amorphous SiCN:H dielectric whose H atomic fraction is 39% (represented by Si₃₆N₂₂C₂₈H₅₄), reaction Si-N + H2S → Si-SH + H-N of one molecule with one Si-N bond, at one 1.71 Å bond picked for a low transition state, with the attacked Si bonded to 4 N, and the leaving N to 1 H and 2 Si at angles of 112° and 127° to the bond by r2SCAN+rVV10 (remark: the glass is a bond-switching model; the attacked bond doesn't fully break; the product is barely a minimum) => zero-point correction to the reaction energy (from the free gas and the empty glass) 0.18 eV
amorphous SiO₂ surface with an OH density of 4.1 nm⁻², reaction [C5H13O2Si]* + Ru(tmm)(CO)3 → [C5H13O2Si]Ru(tmm)(CO)2* + CO (Ru(tmm)(CO)3 = tricarbonyl(trimethylenemethane)ruthenium) at a full inhibitor layer of trimethoxy(propyl)silane (bound by Si(nPr)(OMe)3 + H* → SiC5H13O2* + CH4O; 2.8 per nm²), less one molecule per cell,, 1.45 nm² cell by optB88-vdW//r2SCAN+rVV10 (remark: not checked against measurements; an unconfirmed saddle; one patch of a glass that a learned potential made; the slab has a lower form) => transition-state energy (relative to the separated reactants) 1.04 eV, activation barrier (from the adsorbed state) 2.13 eV
one Ni atom on free-standing monolayer h-BN with a single B vacancy, at 6% biaxial tension by HSE06+rVV10 on r2SCAN+rVV10 geometries (remark: not checked against measurements; the top is a crossing of two electronic states; leaving the opening costs more; this method shows no barrier at that structure) => barrier to pass through the sheet from where it lands -0.04 eV
Ru (P6₃/mmc), interstitial N by r²SCAN (remark: not checked against measurements) => formation energy relative to that of N's most stable site 0.00 eV